Al3 As6 Ga1 In2 in P3m1, #156 by GGA-PBE → elastic tensor component C33 126.5 GPa, elastic tensor component C44 26.98 GPa, ν_H 0.263, estimated Vickers hardness (empirical correlation) 4.982 GPa, longitudinal acoustic velocity (polycrystalline average) 4.771 km/s, transverse elastic wave velocity in the polycrystal 2.704 km/s
Bi4Sb2Te9 in C2/m, -4.5% uniaxial strain along [010], other dimensions held by LDA → calculated band gap 0.00 eV
Cd1 Hg1 Te2 in P3m1, #156, +5.4% shear, axes [11-20] and [1-100] by PET-MAD-S 1.6 (machine-learned potential) → ΔE vs. the undeformed cell 3.962 meV atom⁻¹, shear stress component 0.661 GPa
α-NaFeO2 by GGA-PBEsol (remark: not the ground state) → calculated density 4.384 g/cm3, ⟨d_NN⟩ 2.126 Å, lattice parameter a 3.005 Å, unit-cell parameter c 16.11 Å, ⟨d⟩ from the Fe site to its 6 NNs 2.050 Å; vs experiment: a = 3.027, c = 16.12 Å (α); NaFeO2 (phase not stated): density 4.05 g/cm³
Sr2TiSnO6 in I4/m, +3% uniaxial strain along [001] by GGA-PBE → ΔE vs. the undeformed cell 7.166 meV atom⁻¹, uniaxial stress (tension positive) 5.838 GPa
Mn3 O6 V1 in Cmmm, #65 by PBE+U → maximum atom-resolved spin moment 4.110 μB
Ge3Si5 in Cmm2 by AM05 (remark: without LO-TO splitting) → top zone-centre optical mode 481 cm⁻¹
Sr2RuNbO6 in P4/mmm, -2% uniaxial strain along [001] by GGA-PBEsol → V/N 12.3 Å³ per atom
Cd1 S2 Si1 in P-6m2, #187 by LDA → V/N 20.8 Å³ per atom
Bi1 Cl2 Cu1 S1 in Cmcm, #63 by vdW-DF-cx (remark: doubtful) → directional harmonic mean hole mass ⟨1/m_h*⟩⁻¹ 1.095 m_0
Ga1 N2 Sc1 in R-3m, #166, (0001)-plane biaxial strain: +1% by PET-OMat-S (machine-learned potential) → V/N 10.8 Å³ per atom
zinc-blende ZnS in F-43m by GGA-PBE (remark: doubtful) → electron effective mass m* 0.17 m_0; vs experiment: electron mass 0.34 m_e (cubic)